Calculated properties

[DFT-PBEsol] Hf4PtCd (C2/m), (100) surface, 16.9 Å film: mean distance to the nearest neighbour = 2.868 Å, distance between the film's outermost nuclei = 14.79 Å, shortest distance between two atoms = 2.749 Å
[DFT-PBEsol] WLi₄O₄ (101) (I4/m, tetragonal), 11.6-Å-thick slab: mean distance to the nearest neighbour = 1.908 Å, distance between the film's outermost nuclei = 10.73 Å, shortest distance between two atoms = 1.866 Å